Computed values

Within optB86b-vdW, a bilayer of α-In2Se3 (fourfold side up) on α-In2Se3 (fourfold side down) sliding from AbBcA BaCcB to AbBcA CbAaC stacking (at -4% biaxial strain, sites lettered from the bottom, anions in capitals) (remark: not checked against measurements) is found to have a monolayer C11^2D of 85.5 N/m and a monolayer C12^2D of 38.7 N/m.
an antiparallel SnS2 homobilayer switching from AbC AcB to AbC BaC stacking by interlayer sliding (+4% equibiaxial strain, bottom-up stacking notation, uppercase anions) was studied in DFT-LDA (remark: not checked against measurements), where its monolayer C11^2D equals 54.3 N/m and its monolayer C12^2D equals 10.2 N/m.